formula & system & theory & remark & result \\
\hline
intermediate in the aqueous cleavage of the Ge-H bond of GeH(GeH3)2-H (a cluster model of germanium) by OH⁻ & 1 further explicit water, etchant at 1 mol/L, direct path with no adduct; at this point: with the bond broken and a new group on the center & ωB97M-V/SMD//B3LYP-D4 & - & intrinsic atomic orbital (IAO) charge on the Ge center 0.57 e; IAO partial charge of the leaving hydrogen atom -0.63 e; bond order (Wiberg) of the new Ge–O linkage 0.77 \\
amorphous mixed oxide of indium, gallium and zinc in the atomic proportions 1:3:2 & O atom (bonded to 1 In, 1 Ga and 1 Zn at 1.82 to 2.08 Å), quenched structure 5, no defects & r²SCAN with semicore states & such values missed their lab check; a learned potential made the glass & C_Q (e²qQ/h) of ¹⁷O 5.57 MHz \\
α-cristobalite SiO2(101) with 4.9 single silanols per nm² & reaction O-TaCl4* + H2O → O-TaCl3(OH)* + HCl (co-reactant's ligand exchange; following O-H* + TaCl5 → O-TaCl4* + HCl; the grafted Ta is bonded to one O and one OH of the surface), 1.63 nm² cell & transition-state theory on rev-vdW-DF2//r²SCAN+rVV10 & r2SCAN+rVV10 missed its lab check on barriers; a lower path may exist; the products lie above the transition state & lg(r/s⁻¹) per free surface site, gas → TS, 1 Torr, 300 °C 4.8; lg(r/s⁻¹) per free surface site, gas → TS, 1 Torr, 400 °C 4.5; lg(k/s⁻¹), adsorbed state → TS, at 100 °C 2.4; lg(k/s⁻¹), adsorbed state → TS, at 200 °C 4.7; lg(k/s⁻¹), adsorbed state → TS, at 300 °C 6.2; lg(k/s⁻¹), adsorbed state → TS, at 400 °C 7.2 \\
bare MgO(100) surface & W atom (bonded to 6 C, and to Mg of the surface) of intact adsorbed W(CO)6, 0.71 nm⁻² coverage & HSE06 ΔSCF on r²SCAN+rVV10 geometries & its lab check passed, but had no case like this; its calibration, in a metal, may not carry over; less sure for a transition metal in a compound & W 4f7/2 XPS binding energy referred to the vacuum level of the surface before adsorption and calibrated to a single measured peak 35.94 eV \\